orthorhombic BaSrZrSnO₆ (Pmm2), m/n superlattice, m = 2, n = 2 | PBE (remark: doubtful) | hole effective mass (harmonic mean over directions): 1.219 m0
trigonal AlGaN₂ (P3m1), m/n superlattice, m = 4, n = 4 | PBE | average electron effective mass: 0.27 m0
MoTe₂, sheet, bilayer, 180° twist, Te on top of Te | rev-vdW-DF2 | E_vac − E_CBM: 4.01 eV
monoclinic HfZrCoP (Pm), m/n superlattice, m = 1, n = 1 | MACE-MPA-0 (machine-learned potential) | volume per atom: 16.3 Å^3/atom
trigonal WSeS (P3̄m1), m/n superlattice, m = 2, n = 2 | optB88-vdW | volume per atom: 19.9 Å^3/atom
Bi₂Te₃, sheet, parallel-stacked bilayer, Te on top of Bi | LDA | ionization potential (IP): 5.24 eV
Ge₂SbScSe₅, sheet | r2SCAN+rVV10 (remark: doubtful) | ionization potential (IP): 4.99 eV
orthorhombic ZrTi₂VSi₄ (Pmmm) | PET-OMAD-S (machine-learned potential) | volume per atom: 14.6 Å^3/atom